Crystal & Space group & Case & Theory & Lowest ω$_{opt}$(Γ) (< 0 if imaginary) [cm^-1] \\
\hline
AgTlSe & Pnma & -0.8% biaxial strain in the (010) plane & PBEsol & 23.45 \\